Simulation summary

rock salt-type AlN:Sc (37.5% of cations), zero stress, one Al₃₀Sc₁₈N₄₈ special quasirandom structure (SQS); r2SCAN meta-GGA (remark: the same calculation in r2SCAN+rVV10 missed its lab check); energy relative to the wurtzite phase: 120.5 meV per formula unit
zinc blende GaN with La on 4.17% of the cation sites, stress-free, one quasi-random Ga46La2N48 cell; HSE06 on r²SCAN+rVV10 geometries (remark: not checked against measurements); energy relative to the wurtzite phase: 24.7 meV per formula unit
zinc blende GaN with Zn on 12.5% of the cation sites and Mo on 4.17% of the cation sites, stress-free, one quasi-random Ga40Zn6Mo2N48 cell; r2SCAN meta-GGA (remark: not checked against measurements); energy relative to the wurtzite phase: 5.1 meV per formula unit
sphalerite-type GaN with Nd occupying 8.33% of the cation sublattice, zero stress, one Ga₄₄Nd₄N₄₈ special quasirandom structure (SQS); r2SCAN meta-GGA (remark: not checked against measurements; sensitive to the k-mesh or electronic state); energy relative to the wurtzite phase: 21.4 meV per formula unit
AlN constrained to the flat-layered hexagonal structure with In (16.7% of total cations) segregated to every second cation layer along [0001], supercell of Al₄₀In₈N₄₈, σij = 0 for all components; r²SCAN+rVV10 (remark: not checked against measurements); energy relative to the wurtzite phase: 334.2 meV per formula unit
Al₀.₆₇Sc₀.₃₃N with 8.33% cation-site Y doping in the layered-hexagonal (h-BN-type) phase, layers held planar, zero stress, one Al₂₈Sc₁₆Y₄N₄₈ special quasirandom structure (SQS); r²SCAN+rVV10 (remark: not checked against measurements); energy relative to the wurtzite phase: 89.3 meV per formula unit
ZB Al₀.₇₅Sc₀.₂₅N containing titanium dopants on 12.5% of cation sites and compensating cation vacancies at a site fraction of 4.17%, zero stress, one Al₂₈Sc₁₂Ti₆N₄₈ special quasirandom structure (SQS); GGA-PBEsol (remark: not checked against measurements); energy relative to the wurtzite phase: 114.3 meV per formula unit
Al₀.₆₇Sc₀.₃₃N in the NaCl (B1) structure with 18.8% hafnium on the metal sites and compensating metal vacancies on 6.25% of them, zero stress, one Al₂₀Sc₁₆Hf₉N₄₈ special quasirandom structure (SQS); r2SCAN meta-GGA (remark: the same calculation in r2SCAN+rVV10 missed its lab check); energy relative to the wurtzite phase: -20.4 meV per formula unit
layered hexagonal (held flat) GaN with Zn on 33.3% of the cation sites and Ta on 16.7% of the cation sites, stress-free, one quasi-random Ga24Zn16Ta8N48 cell; r2SCAN meta-GGA (remark: not checked against measurements); energy relative to the wurtzite phase: 219.1 meV per formula unit
AlN constrained to the flat-layered hexagonal structure and containing 18.8% Ca on a cation basis plus compensating V_N on 6.25% of the N sublattice, zero stress, one Al₃₉Ca₉N₄₅ special quasirandom structure (SQS); r2SCAN meta-GGA (remark: not checked against measurements); energy relative to the wurtzite phase: 185.3 meV per formula unit
zinc blende GaN with Zn on 4.17% of the cation sites and O on 4.17% of the anion sites, stress-free, one quasi-random Ga46Zn2N46O2 cell; r²SCAN+rVV10 (remark: not checked against measurements); energy relative to the wurtzite phase: 13.3 meV per formula unit
Al₀.₇₅Sc₀.₂₅N in the NaCl (B1) structure with 12.5% silicon on the metal sites and compensating metal vacancies on 4.17% of them, zero stress, one Al₂₈Sc₁₂Si₆N₄₈ special quasirandom structure (SQS); DFT-LDA (remark: the same calculation in r2SCAN+rVV10 missed its lab check); energy relative to the wurtzite phase: 92.7 meV per formula unit
rock salt AlN with Ca on 16.7% of the cation sites and Zr on 16.7% of the cation sites, stress-free, one quasi-random Al32Ca8Zr8N48 cell; r²SCAN+rVV10 (remark: this method missed its lab check); energy relative to the wurtzite phase: 224.1 meV per formula unit
sphalerite-type Al₀.₇₅Sc₀.₂₅N with Lu occupying 8.33% of the cation sublattice, zero stress, one Al₃₂Sc₁₂Lu₄N₄₈ special quasirandom structure (SQS); r2SCAN meta-GGA (remark: not checked against measurements); energy relative to the wurtzite phase: 117.2 meV per formula unit
AlN:Mg,Sn (12.5 and 12.5 cat%, respectively), layered hexagonal structure with the layers fixed flat, zero stress, one Al₃₆Mg₆Sn₆N₄₈ special quasirandom structure (SQS); GGA-PBEsol (remark: not checked against measurements); energy relative to the wurtzite phase: 187.3 meV per formula unit
zinc blende AlN with Zn on 6.25% of the cation sites and W on 2.08% of the cation sites, stress-free, one quasi-random Al44Zn3WN48 cell; GGA-PBEsol (remark: not checked against measurements); energy relative to the wurtzite phase: 25.9 meV per formula unit